Calculated properties

Formula & System & Functional & Remark & Result \\
\hline
AlBr on Mo(110) & - & optB88-vdW//rev-vdW-DF2 & the same calculation in rev-vdW-DF2 missed its lab check; some starts fell apart, so it may be short-lived & ΔE_ads (negative for stable adsorption) -2.69 eV; formation energy, ΔE_form, using solid Al, HBr gas and H2 gas as references -2.50 eV \\
SiHMe3 adsorbed on bare Ir(111) & non-dissociative adsorption, θ = 0.98 nm⁻² & r2SCAN+rVV10 & this method missed its lab check; at best metastable, as a reacted form is lower in r2SCAN+rVV10 & binding energy to the surface (negative if bound) -0.54 eV \\
AcOH/Co(0001) (clean surface) & non-dissociative adsorption, θ = 1.19 nm⁻² & rev-vdW-DF2 & the same calculation in r2SCAN+rVV10 missed its lab check & binding energy to the surface (negative if bound) -0.73 eV \\
Ti(NMe2)4 adsorbed on Si(100)-(2×1), with one NH2 and one H on each dimer, and every NH2 on the same side of the row & non-dissociative adsorption, θ = 0.85 nm⁻² & rev-vdW-DF2//r2SCAN+rVV10 & not checked against measurements & binding energy to the surface (negative if bound) -0.61 eV \\
SiO adsorbed on the Ni/Si-terminated NiSi(111) surface & - & rev-vdW-DF2 & this method missed its lab check & ΔE_ads (negative for stable adsorption) -3.12 eV; reaction energy to form it from the gases H2O, SiH4 and H2 -1.82 eV \\
MoCl5 on an amorphous SiO2 film surface with [OH] = 4.1 nm⁻² & non-dissociative adsorption, θ = 0.69 nm⁻² & RPBE-D3//r2SCAN+rVV10 & the same calculation in r2SCAN+rVV10 missed its lab check; one small patch, and a learned potential made the glass; the surface is metastable, as it has a lower form & binding energy to the surface (negative if bound) -0.81 eV \\
HN(CH3)2 adsorbed on Al/Co-terminated CoAl(110) & - & r2SCAN+rVV10//rev-vdW-DF2 & the same calculation in rev-vdW-DF2 missed its lab check; the slab's lower magnetic state isn't used & ΔE_ads (negative for stable adsorption) -1.29 eV; reaction energy to form it from the gases CH4, NH3 and H2 0.83 eV \\
AlMe2Cl adsorbed on β-Si3N4(0001) with 6.0 OH and 6.0 NH per nm² & non-dissociative adsorption, θ = 0.67 nm⁻² & rev-vdW-DF2//r2SCAN+rVV10 & not checked against measurements; counts from the monomer, though the vapour can be largely dimers; the surface is metastable, as it has a lower form; a bond of the surface opens & binding energy to the surface (negative if bound) -1.42 eV \\
CF4 adsorbed on bare anatase TiO2(101) & coverage 0.86 per nm², intact & ωB97M-V//r2SCAN+rVV10 & not checked against measurements & binding energy to the surface (negative if bound) -0.30 eV \\
W(NtBu)2(NMe2)2 adsorbed on bare bixbyite In2O3(111) & non-dissociative adsorption, θ = 0.56 nm⁻² & r2SCAN+rVV10 & not checked against measurements & binding energy to the surface (negative if bound) -2.73 eV \\
adsorbed SiH4 on the Si0.5Ge0.5(100)-2×1 surface with singly H-terminated dimers (one H per dimer atom) & non-dissociative adsorption, θ = 0.82 nm⁻² & RPBE-D3//r2SCAN+rVV10 & not checked against measurements; one random arrangement of the alloy & binding energy to the surface (negative if bound) -0.20 eV \\
adsorbed cyclo[CH2CH2CH2CHCH] on the Ni-terminated δ-Ni2Si(100) surface (axes b < a < c) & - & RPBE//rev-vdW-DF2 & the same calculation in rev-vdW-DF2 missed its lab check & ΔE_ads (negative for stable adsorption) -0.53 eV; ΔE_f [CH4(g)/H2(g) reference] 4.84 eV \\
clean monoclinic ZrO2(-111) substrate after CH4 adsorption & non-dissociative adsorption, θ = 0.75 nm⁻² & RPA@PBEsol//r2SCAN+rVV10 & not checked against measurements & binding energy to the surface (negative if bound) -0.20 eV \\
atomic Cl adsorbed on Ge(100)-(2×1), with one SH and one H on each dimer, and every SH on the same side of the row & coverage 0.78 per nm² & RPBE-D3//r2SCAN+rVV10 & not checked against measurements; a self-trapped state could be lower; the gap nearly closes, so it's sensitive to the cell and method & binding energy to the surface (negative if bound) -1.92 eV; ΔE_ads relative to ½ Cl2(g) -0.63 eV \\
clean MgO(100) with adsorbed H2 & non-dissociative adsorption, θ = 0.71 nm⁻² & rev-vdW-DF2//r2SCAN+rVV10 & - & binding energy to the surface (negative if bound) -0.05 eV \\
O2 adsorbed on bare α-Al2O3(0001) & coverage 0.73 per nm², intact & rev-vdW-DF2//r2SCAN+rVV10 & not checked against measurements & binding energy to the surface (negative if bound) -0.27 eV \\
SiMe3(OMe) adsorbed on W(110), with half a layer of O in threefold hollows (2×1) & non-dissociative adsorption, θ = 0.88 nm⁻² & vdW-DF2 & not checked against measurements; at best metastable, as a reacted form is lower in r2SCAN+rVV10 & binding energy to the surface (negative if bound) -0.59 eV \\
clean In0.5Ga0.5As(110) with adsorbed SiH4 & non-dissociative adsorption, θ = 0.69 nm⁻² & HSE06-D3//r2SCAN+rVV10 & the same calculation in r2SCAN+rVV10 missed its lab check; the alloy is an ordered stand-in & binding energy to the surface (negative if bound) -0.45 eV \\
adsorbed SiCl3F on Si-terminated NiSi2(111) & - & r2SCAN+rVV10//rev-vdW-DF2 & the same calculation in rev-vdW-DF2 missed its lab check & ΔE_ads (negative for stable adsorption) -0.41 eV; reaction energy of formation from gaseous HF, SiH4, HCl and H2 -4.27 eV \\
AlMe2(OiPr) adsorbed on bare Cu(111) & non-dissociative adsorption, θ = 0.67 nm⁻² & vdW-DF2 & the same calculation in r2SCAN+rVV10 missed its lab check; counts from the monomer, though the vapour can be largely dimers & binding energy to the surface (negative if bound) -0.66 eV \\
Hf(NEtMe)4 adsorbed on TiN(111), with a full layer of NH in the places of the next N & non-dissociative adsorption, θ = 0.68 nm⁻² & rev-vdW-DF2 & not checked against measurements; an idealized termination & binding energy to the surface (negative if bound) -0.82 eV \\
HCOOH adsorbed on amorphous Si2N2O with 1.7 NH2, 3.4 OH and 3.4 NH per nm² & coverage 0.85 per nm², intact & ωB97M-V//r2SCAN+rVV10 & not checked against measurements; one small patch, and a learned potential made the glass; the surface is metastable, as it has a lower form & binding energy to the surface (negative if bound) -0.87 eV \\
clean RuAl(110) with adsorbed TiBr4 & non-dissociative adsorption, θ = 1.00 nm⁻² & vdW-DF2 & the same calculation in r2SCAN+rVV10 missed its lab check; partly dissociated, with a bond stretched by over 18%; at best metastable, as a reacted form is lower in r2SCAN+rVV10 & binding energy to the surface (negative if bound) -2.03 eV \\
HfCl4 adsorbed on the clean β-Ga2O3(010) surface & non-dissociative adsorption, θ = 0.73 nm⁻² & HSE06-D3//r2SCAN+rVV10 & not checked against measurements; the surface is metastable, as it has a lower form; at best metastable, as a reacted form is lower in r2SCAN+rVV10; a bond of the surface opens & binding energy to the surface (negative if bound) -4.04 eV \\
GaEt3 adsorbed on a free monolayer of MoS2, with one top S in 16 missing & non-dissociative adsorption, θ = 0.72 nm⁻² & HSE06-D3//r2SCAN+rVV10 & not checked against measurements & binding energy to the surface (negative if bound) -1.07 eV \\
Ru(C6H6)(chd) adsorbed on Ru(10-15) precovered with 11.8 H per nm² & 1.69 nm² cell, chd: 1,3-cyclohexadiene & RPBE//rev-vdW-DF2 & the same calculation in rev-vdW-DF2 missed its lab check on clean surfaces & ΔE_ads (negative for stable adsorption) 0.40 eV \\
adsorbed AlH2(Me-amd) on the mixed Al/Ni-terminated NiAl(110) surface & Me-amd: N,N'-dimethylacetamidinate & r2SCAN+rVV10//rev-vdW-DF2 & the same calculation in rev-vdW-DF2 missed its lab check & ΔE_ads (negative for stable adsorption) -2.62 eV; formation energy relative to Al(s), CH4(g), NH3(g) and H2(g) 2.14 eV \\
SiMe3(OMe) adsorbed on hydroxylated monoclinic HfO2(-111), with 2.3 terminal OH and 2.3 bridging OH per nm² & coverage 0.76 per nm², intact & RPBE-D3//r2SCAN+rVV10 & not checked against measurements; at best metastable, as a reacted form is lower in r2SCAN+rVV10 & binding energy to the surface (negative if bound) -1.07 eV \\
CF3CHO on Rh(211) & - & r2SCAN+rVV10//rev-vdW-DF2 & the same calculation in rev-vdW-DF2 missed its lab check; the slab's lower magnetic state isn't used & ΔE_ads (negative for stable adsorption) -1.88 eV; reaction energy of formation from gaseous H2O, CH4, HF and H2 3.29 eV \\
MoCl5 adsorbed on a free sheet of graphene & coverage 0.77 per nm², intact & r2SCAN+rVV10 & not checked against measurements & binding energy to the surface (negative if bound) -0.72 eV \\
ZrCp(NMe2)3 adsorbed on amorphous InGaZnO4 with 6.9 OH per nm² & non-dissociative adsorption, θ = 0.86 nm⁻² & RPBE-D3//r2SCAN+rVV10 & not checked against measurements; one small patch, and a learned potential made the glass; the surface is metastable, as it has a lower form; at best metastable, as a reacted form is lower in r2SCAN+rVV10 & binding energy to the surface (negative if bound) -1.16 eV \\
MgCp2 adsorbed on bare CoSi2(111), ending in a Si-Co-Si trilayer & coverage 0.91 per nm², intact & rev-vdW-DF2 & not checked against measurements; partly dissociated, with a bond stretched by over 18% & binding energy to the surface (negative if bound) -1.13 eV \\